Calculated properties

| compound | case | method | remark | In 3d chemical shift in binding energy, referenced to the average of all In sites in the defect-free film [eV] |
|---|---|---|---|---|
| amorphous form of InGaZnO$_4$ | In atom (with a share of the trapped electrons; neighbours O at 2.18, 2.19, 2.22, 2.25 and 2.48 Å; nearest metal In at 2.94 Å; 2.75 Å from the defect) at interstitial H (charge -1; as a hydroxyl; nearest metals Zn at 2.3 Å, Ga at 2.4 Å, Zn at 2.6 Å, Ga at 2.7 Å and Zn at 2.7 Å) | HSE06 ΔSCF on r²SCAN geometries | not checked against measurements; a learned potential made the glass; the structure isn't a minimum in HSE06; it may ionize in a larger cell; metals trap two of the electrons, and in HSE06 such forms are almost never as stable as charge +1; includes a lasting rearrangement of the glass; without the cell's charged background, about 0.2 eV higher per unit of positive charge | -0.74 |